Computed values

## gas-phase reaction Ni(dmap)2 + OH → Ni(CH3N(CH2)CH2CH(CH3)O)(dmap) + H2O, dmap: 1-dimethylamino-2-propoxide
ωB97X-D3(BJ) results
newly formed O–H bond distance in product 2: 0.96 Å
MBO of the newly formed O–H bond in product 2: 1.00
Hirshfeld atomic charge of O in the second reaction product: -0.33 e

## TS for gas-phase activation of H2O by RuCl4 via oxidative addition to form RuH(OH)Cl4, triplet path
ωB97X-D3(BJ) results
remark: spin-contaminated
length of the breaking O–H bond: 2.00 Å
breaking-bond O-H MBO: 0.00
Ru···O separation in the nascent bond: 2.07 Å
forming-bond Ru-O Mayer BO: 0.73
Ru···H separation in the nascent bond: 1.55 Å
forming-bond Ru-H Mayer BO: 0.83

## the reactant complex of the gas-phase oxidative addition Ru(cymene) + CH3OH → RuH(cymene)(CH3O), triplet; cymene: p-cymene
ωB97X-D3(BJ) results
O–H distance (bond broken in the reaction): 0.96 Å
Mayer bond order of the O–H bond broken in the reaction: 0.96
separation of the ruthenium and oxygen atoms between which the reaction forms a bond: 2.26 Å
Mayer bond order of the Ru–O bond formed in the reaction: 0.19
separation of the ruthenium and hydrogen atoms between which the reaction forms a bond: 2.77 Å
Mayer bond order of the Ru–H bond formed in the reaction: 0.00